First-principles data

C₃₂H₂₀Co₂N₂O₈ (C2/m)
functional: r2SCAN + spin-orbit coupling
SOC-induced valence-band spin splitting: 0.00 meV
VB spin-splitting coefficient α: 0.00 eV Å
CB spin splitting: 0.00 meV
conduction-band spin-splitting coefficient α: 0.00 eV Å

Fr₂RuO₂F₄ (C2/m)
functional: r2SCAN + spin-orbit coupling
SOC-induced valence-band spin splitting: 0.00 meV
VB spin-splitting coefficient α: 0.00 eV Å
CB spin splitting: 0.00 meV
conduction-band spin-splitting coefficient α: 0.00 eV Å